DFT results

Task: estimate the one-shot HSE06 on r2SCAN+rVV10 orbitals and geometries result for an isolated slab with 6 metal-atom layers built from bulk antipolar Pbca HfO2 in the (001) orientation (indexed to 10.0 Å × 5.2 Å × 5.0 Å, uncovered surfaces, 1 Ti for Hf per 52 Å² of cell area, dopants in the subsurface cation layer) (remark: not checked against measurements).
Answer: solution energy E_sol referenced to rutile-phase TiO2 and monoclinic HfO2 0.371 eV per Ti